Calculations on MnZn2CoSe4 in P-42m, No. 111 (+1.5% uniaxial strain along [001]) with PBEsol (remark: doubtful) yield a lowest zone-centre optic mode frequency (negative when imaginary) of 57.72 cm^-1.
Calculations on RbCdP in P63/mmc, No. 194 (on the lattice of KCdP) with PBEsol+D3(BJ) yield a lowest zone-centre optic mode frequency (negative when imaginary) of 63.53 cm^-1.
With HSE06, we obtain for ScCu4Zn in F-43m, No. 216 a lowest zone-centre optic mode frequency (negative when imaginary) of 89.87 cm^-1.
With HSE06, we obtain for Ag2CoAl3 in P4/mmm, No. 123 (on the lattice of Ir2CoAl3) a lowest zone-centre optic mode frequency (negative when imaginary) of 99.11 cm^-1.
Calculations on Al2SnSe in I-42d, No. 122 with r²SCAN+D3(BJ) yield a lowest zone-centre optic mode frequency (negative when imaginary) of 69.79 cm^-1, a mean electronic dielectric constant ε_∞ of 11.06 and a long-wavelength index of refraction (isotropic average) of 3.326.
With r2SCAN, we obtain for In5Al2As4P3 in R3m, No. 160 (+6.75% shear strain between [1-100] and [0001]) a lowest zone-centre optic mode frequency (negative when imaginary) of 27.45 cm^-1.
With MACE-MPA-0 (machine-learned potential), we obtain for TaRhRu2 in I-4m2, No. 119 a lowest zone-centre optic mode frequency (negative when imaginary) of 95.48 cm^-1.
Calculations on Cu2CdSnSeSTe2 in Cm, No. 8 with PET-MAD-S 1.6 (machine-learned potential) yield a lowest zone-centre optic mode frequency (negative when imaginary) of 45.87 cm^-1.
With r2SCAN, we obtain for Ti3Mo2 in R-3m, No. 166 a lowest zone-centre optic mode frequency (negative when imaginary) of 148.8 cm^-1.
Calculations on strontium orthostannate (Sr2SnO4) in Cmce, No. 64 (-3% biaxial strain in the (100) plane, other dimensions held) with r2SCAN yield a lowest zone-centre optic mode frequency (negative when imaginary) of 35.57 cm^-1.
Calculations on BaRh2GeAs in I4mm, No. 107 with vdW-DF2 yield a lowest zone-centre optic mode frequency (negative when imaginary) of 67.39 cm^-1.
With LC-ωPBE, we obtain for RbK2ReO4 in I-4, No. 82 (+1.6% biaxial strain in the (001) plane) a lowest zone-centre optic mode frequency (negative when imaginary) of 78.32 cm^-1.
Calculations on BaMg2Au2 in I4/mmm, No. 139 with HSE06 yield a lowest zone-centre optic mode frequency (negative when imaginary) of 65.30 cm^-1.
With HSE06, we obtain for ferroelectric LiNbO3 in R3c a lowest zone-centre optic mode frequency (negative when imaginary) of 154.0 cm^-1.
With r2SCAN, we obtain for B20 RuGe in P213 a lowest zone-centre optic mode frequency (negative when imaginary) of 120.5 cm^-1.
With PET-OMAD-S (machine-learned potential), we obtain for Au2AgZn in P4/mmm, No. 123 (at 8 GPa) a lowest zone-centre optic mode frequency (negative when imaginary) of 71.58 cm^-1.
Calculations on Ti2In in Cmcm, No. 63 (-0.75% biaxial strain in the (001) plane) with PET-OMat-S (machine-learned potential) yield a lowest zone-centre optic mode frequency (negative when imaginary) of 21.01 cm^-1.
Calculations on CaZrIr2Al in I-4m2, No. 119 with PET-OMat-S (machine-learned potential) yield a lowest zone-centre optic mode frequency (negative when imaginary) of 100.7 cm^-1.
Calculations on CoPt3O6 in Cmmm, No. 65 (at 4 GPa) with PBEsol (remark: not the ground state) yield a lowest zone-centre optic mode frequency (negative when imaginary) of 116.6 cm^-1.
With PET-OMat-S (machine-learned potential), we obtain for CsRb3Tl2In2Te4 in Pm, No. 6 a lowest zone-centre optic mode frequency (negative when imaginary) of 18.45 cm^-1.
With r2SCAN, we obtain for Ta2Cr in P4/nmm, No. 129 a lowest zone-centre optic mode frequency (negative when imaginary) of 59.89 cm^-1.
With PBEsol, we obtain for HfScZnGa in F-43m, No. 216 a lowest zone-centre optic mode frequency (negative when imaginary) of 149.4 cm^-1.
With PBEsol, we obtain for Hf4InB2P in P-6m2 a lowest zone-centre optic mode frequency (negative when imaginary) of 58.21 cm^-1, an e-ph resistivity at 300 K (I ∥ ab) of 33.06 μΩ cm, a phonon-limited resistivity along the c axis at 300 K of 456.1 μΩ cm, an electron-phonon coupling parameter of 0.585 and a conduction-electron mean free path at 300 K of 3.562 nm.
With LDA, we obtain for Au2CuAl in P4/mmm a lowest zone-centre optic mode frequency (negative when imaginary) of 34.28 cm^-1.
With PBEsol, we obtain for WRu2Ga in Fm-3m, No. 225 a lowest zone-centre optic mode frequency (negative when imaginary) of 120.8 cm^-1.
With PBEsol, we obtain for A15 V3Ir in Pm-3n, No. 223 (+1.2% biaxial strain in the (111) plane) a lowest zone-centre optic mode frequency (negative when imaginary) of 133.0 cm^-1.
Calculations on SrPbFeNbO6 in F-43m, No. 216 with PET-OMat-S (machine-learned potential) (remark: not the ground state) yield a lowest zone-centre optic mode frequency (negative when imaginary) of -80.00 cm^-1.
With PBEsol, we obtain for Zr2TaVN4 in P3m1, No. 156 a lowest zone-centre optic mode frequency (negative when imaginary) of 80.57 cm^-1, an e-ph resistivity at 300 K (I ∥ ab) of 72.91 μΩ cm, a phonon-limited resistivity along the c axis at 300 K of 53.81 μΩ cm, an electron-phonon coupling parameter of 0.696 and a conduction-electron mean free path at 300 K of 2.856 nm.
Calculations on HgZn3S4 in Cm (at 2 GPa) with r2SCAN yield a lowest zone-centre optic mode frequency (negative when imaginary) of 27.26 cm^-1.
With r2SCAN, we obtain for ScTiRuFe in F-43m, No. 216 (remark: doubtful) a lowest zone-centre optic mode frequency (negative when imaginary) of 180.9 cm^-1.
Calculations on NbMo2Ir in Ama2, No. 40 with PET-OMAD-S (machine-learned potential) yield a lowest zone-centre optic mode frequency (negative when imaginary) of 91.89 cm^-1.
With HISS, we obtain for ScZnGa5 in P4/mmm, No. 123 a lowest zone-centre optic mode frequency (negative when imaginary) of 55.91 cm^-1.